Computed values

Stillinger-Weber (force field) predicts that a sheet of Mo2Se3S (remark: doubtful: the cell and its end members may not have kept one structure) has an alloy formation energy referenced to the corresponding MoS2 and MoSe2 sheets of 9.768 meV per atom.